DFT results

With hybrid DFT (HSE06), we obtain for monoclinic In2AlGa2As4Sb (space group No. 8) a V/N of 26.2 Å³ per atom.
Calculations on BaRuIrGe2 (space group I-4m2) with PET-OMat-S (machine-learned potential) yield a V/N of 21.7 Å³ per atom.
Calculations on tetragonal CoPtNiCuAl4 (space group No. 107) with DFT (r2SCAN) yield a V/N of 12.7 Å³ per atom.
Calculations on orthorhombic Mg4Hf4Sb3As (space group No. 38) with PET-OMat-S (machine-learned potential) yield a V/N of 22.6 Å³ per atom.
Calculations on orthorhombic ZrTi3Fe2As3 (space group No. 38) with DFT (r2SCAN) yield a V/N of 15.3 Å³ per atom.
With DFT-PBEsol, we obtain for orthorhombic Mn2Fe4CoNiPd4 (space group No. 25) a V/N of 12.8 Å³ per atom.
With hybrid DFT (HSE06), we obtain for FeSeO4 (space group Pmn21) (remark: not the ground state) a V/N of 12.3 Å³ per atom.
Calculations on monoclinic Ca2AgGaN (space group No. 11) with DFT-PBEsol yield a V/N of 19.1 Å³ per atom.